Crystal	Method	Contact angle [degrees]
Au(001)/Si-terminated CoSi(111) interface	r²SCAN+rVV10	21
Cr(110) on C-ended W2C(110) (ζ-Fe2N structure)	r²SCAN+rVV10	70
Au(001) on Pt2Si(101) (ThH2 structure)	r²SCAN+rVV10	53
Cr(110)/VB(101) interface	r²SCAN+rVV10	72